crystal, system, method, remark, result
dissociation step *CHCHC → *CHC + *CH on the (321) facet of Mo, -, rev-vdW-DF2, not checked against measurements, "surface reaction energy ΔE, each adsorbate in its own cell -0.34 eV"
bare Ru(0001) surface, "reaction Hf(OiPr)4 → C12H27HfO4* + H* (by C-H scission; Hf(OiPr)4 = tetraisopropoxohafnium) at a full inhibitor layer of butanethiol (bound by BuSH → C4H9S* + ½ H2; 5.7 per nm²), less one molecule per cell,, 1.57 nm² of surface per supercell", r2SCAN+rVV10, not checked against measurements, reaction energy from the separated reactants to the adsorbed products -0.30 eV
CHCC* dissociation into CH* and C2* on the Al/Ir-terminated IrAl(110) surface, -, RPBE//rev-vdW-DF2, not checked against measurements, "surface reaction energy ΔE, each adsorbate in its own cell -0.27 eV"
"model SiOCH: methylated a-SiO₂, 2.8 Si-CH₃ nm⁻², 1.4 OH nm⁻²", "reaction O-H* + Ge2H6 → O-GeH3* + GeH4, 1.45 nm² of surface per supercell", optB88-vdW//r2SCAN+rVV10, not checked against measurements; one patch of a glass that a learned potential made; the slab may have a lower form, reaction energy from the separated reactants to the adsorbed products -0.59 eV; energy of the separated products relative to the separated reactants -0.14 eV; energy cost of desorbing the volatile by-product 0.45 eV
bare Cu(111) surface, "reaction RuO4 → RuO3* + O* at a full inhibitor layer of hexafluoroacetylacetone (enol) (bound by Hhfac → C5HO2F6* + ½ H2; 2.7 per nm²), less one molecule per cell,, 1.48 nm² of surface per supercell", r2SCAN+rVV10, "not checked against measurements; the inhibitors move aside, over an unknown barrier", reaction energy from the separated reactants to the adsorbed products -3.27 eV
*MoO(NH₂) → *MoO + *NH₂ on β-Mo₂N(001) (Mo/N-terminated), -, rev-vdW-DF2, this method puts whole depositions too far uphill, "surface reaction energy ΔE, each adsorbate in its own cell 1.16 eV"
bare W(110) surface, "reaction Mo(PhEt)2 → C16H19Mo* + H* (by C-H scission; Mo(PhEt)2 = bis(ethylbenzene)molybdenum) at a full inhibitor layer of trimethoxy(propyl)silane (bound by Si(nPr)(OMe)3 → SiC5H13O2* + CH2O* + ½ H2; 2.0 per nm²), less one molecule per cell,, 1.48 nm² of surface per supercell", optB88-vdW//r2SCAN+rVV10, not checked against measurements; the reference layer relaxed to a lower form, reaction energy from the separated reactants to the adsorbed products -1.67 eV
elementary step chain-C6* → 2 CCC* over Ir(111), chain-C6: a chain of bare carbon atoms, rev-vdW-DF2, not checked against measurements, "surface reaction energy ΔE, each adsorbate in its own cell 0.77 eV"
(2×1)-reconstructed Si₀.₅Ge₀.₅(100) surface with each dimer atom terminated by one chlorine atom, "etch step (*Ge)2SiCl2 + HCl(g) → (*Ge)SiCl3 + *GeH (HCl breaking the Si-Ge back bond; once the site has reacted with 1 HCl), cleavage of the 2.41 Å bond of the Si initially coordinated by Cl at 2.05 and 2.07 Å and Ge at 2.40 and 2.41 Å, cell area 1.22 nm²", rev-vdW-DF2//r2SCAN+rVV10, not checked against measurements; includes the strain of a crowded layer; one random arrangement of the alloy; other bonds change too, product energy minus the sum of the isolated reactant energies 0.36 eV
"splitting of adsorbed SiI₃N(C(CH₃)(NCH₃))(CH₃) into surface-bound SiI₃ and N,N'-dimethylacetamidinate fragments on the CoSi₂(111) face terminated by silicon", "Me-amd: N,N'-dimethylacetamidinate", r2SCAN+rVV10//rev-vdW-DF2, "not checked against measurements; a lower, chelated state may have been missed", "surface reaction energy ΔE, each adsorbate in its own cell -1.84 eV"
the reaction TaI5* + SiI3* → TaI4* + SiI4* on Si-terminated TaSi2(10-12), -, r2SCAN+rVV10//rev-vdW-DF2, this method puts whole depositions too far uphill, "surface reaction energy ΔE, each adsorbate in its own cell 0.29 eV"
CHCHCHCHC + O → CCHCHCHC + OH reaction with all species adsorbed on Rh(111), -, rev-vdW-DF2, not checked against measurements, "surface reaction energy ΔE, each adsorbate in its own cell 0.06 eV"
amorphous Si₃N₄ with surface densities of 4.3 NH₂ and 4.3 NH per nm², "reaction [CH3O3S]* + Ru(tmm)(CO)3 → [CH3O3S]Ru(tmm)(CO)2* + CO (Ru(tmm)(CO)3 = tricarbonyl(trimethylenemethane)ruthenium) at a full inhibitor layer of methanesulfonic acid (bound by MeSO3H + NH2* → CH3SO3* + NH3; 3.4 per nm²), 1.16 nm² of surface per supercell", r2SCAN+rVV10, not checked against measurements; its edge-sharing tetrahedra may be unusually reactive; one patch of a glass that a learned potential made; the slab has a lower form, reaction energy from the separated reactants to the adsorbed products 0.97 eV; energy of the separated products relative to the separated reactants 1.14 eV
reaction SiF* → F* + Si* on Si/Ti-terminated C54-TiSi2(131) (axes a < b < c), -, r2SCAN+rVV10//rev-vdW-DF2, not checked against measurements, "surface reaction energy ΔE, each adsorbate in its own cell -0.81 eV"
"H/Si(001)-(2×1), H-covered everywhere but the reaction site", "reaction PH2* + H* → PH* + H2(g) (elimination from an adsorbed fragment; the group's H leaves with the other site's H, and its P atom bonds to that site) at the two atoms of one dimer (Si-PH2 and Si-H), slab model with a 2.36 nm² lateral cell", HSE06-D3(BJ)//r2SCAN+rVV10 with a ωB97M-V cluster correction, not checked against measurements, "reaction energy including product desorption 1.30 eV; reaction energy to the adsorbed products, before desorption 1.21 eV; energy needed to release the adsorbed product into the gas phase 0.08 eV"